DFT results

formula; space group; system; theory; remark; defect formation energy [eV]
orthorhombic Nb3W3Mo2; #71; neutral antisite niobium on the tungsten sublattice (next to 4 Mo, 2 Nb and 2 W), 32-atom cell, from the pure elements; r2SCAN; -; -0.01
hexagonal ScPt2Zn3; #191; neutral antisite zinc on the platinum sublattice, 36-atom cell, from the pure elements; HSE06; doubtful: it includes the strain energy of another functional's geometry; 1.08
SnWMoS6; -; neutral antisite tin on the sulfur sublattice (next to 2 Mo and 1 W) in a sheet, 27-atom cell, from the pure elements; r2SCAN; doubtful; 2.31
orthorhombic Si13C; #44; neutral silicon vacancy (site 1 of 7), 28-atom cell, C-rich; OFR2; doubtful: it includes the strain energy of another functional's geometry; 2.50
tetragonal ZrInAl2; #119; neutral aluminum vacancy (site 1 of 2), 36-atom cell, from the pure elements; PET-OMat-S (machine-learned potential); -; 1.77
hexagonal Zr4GaGeC2; #187; neutral native zirconium interstitial, 32-atom cell, from the pure elements; r2SCAN; doubtful; 1.01
YSc2In3N6; Pmm2; neutral Y-on-In antisite (site 1 of 3), 24-atom cell, from the pure elements; r2SCAN; -; -3.99
tetragonal LaRhAsO; #129; neutral arsenic vacancy, 32-atom cell, from the pure elements; PET-OMat-S (machine-learned potential); -; 1.86
monoclinic Sn3GeO5; #4; neutral oxygen vacancy (site 4 of 5), 36-atom cell, from the pure elements; HSE06; -; 3.23
tetragonal Y8InSn5; #82; neutral antisite yttrium on the tin sublattice (site 2 of 2), 28-atom cell, from the pure elements; SevenNet-l3i5 (machine-learned potential); -; 2.56
tetragonal Sr2MgZn4Si3; #115; neutral nitrogen at an interstitial site, 30-atom cell, from the pure elements; r2SCAN; -; -0.10
orthorhombic YCu3Al2; #63; neutral antisite aluminum on the yttrium sublattice, 24-atom cell, from the pure elements; LDA; doubtful: it includes the strain energy of another functional's geometry; 2.22
monoclinic Pd7Cu3; #12; neutral palladium vacancy (site 2 of 4), 30-atom cell, Pd-rich; r2SCAN; -; 1.33
trigonal W2MoAl3N6; #156; neutral antisite tungsten on the molybdenum sublattice, 48-atom cell, from the pure elements; PET-OMat-S (machine-learned potential); -; 0.22
trigonal BaRuSbO6; #149; neutral native barium interstitial, 27-atom cell, from the pure elements; r2SCAN; -; -3.66
triclinic Pb8S4Se3Te; #2; neutral lead vacancy (site 2 of 4), 32-atom cell, from the pure elements; MACE-MPA-0 (machine-learned potential); -; 1.31
tetragonal Al8Ge; #139; neutral aluminum vacancy (next to 11 Al and 1 Ge), 27-atom cell, Ge-rich; SCAN+rVV10; doubtful: it includes the strain energy of another functional's geometry; 0.62
hexagonal Zr3MnAl3Si2; #189; neutral antisite manganese on the silicon sublattice, 27-atom cell, from the pure elements; PET-OMat-S (machine-learned potential); -; 1.89
monoclinic Sn7Ge9; #8; neutral tin vacancy (site 4 of 7), 48-atom cell, Sn-rich; r2SCAN; -; 2.48
orthorhombic Cu3VSe2Te2; #35; neutral antisite vanadium on the tellurium sublattice, 32-atom cell, from the pure elements; PBEsol; -; 4.84
tetragonal Ca2Pt3CuAl4; #115; neutral antisite aluminum on the platinum sublattice (4-fold site), 30-atom cell, from the pure elements; HSE06; doubtful: it includes the strain energy of another functional's geometry; 2.15
tetragonal Ba2IrAgC; #123; neutral carbon vacancy, 30-atom cell, from the pure elements; r2SCAN; -; 1.20
orthorhombic ScAgZrS4; #74; neutral zirconium vacancy, 28-atom cell, from the pure elements; r2SCAN; -; 9.55
Sc4CSe3; Cmmm; neutral C vacancy, 32-atom cell, from the pure elements; r2SCAN; -; 2.26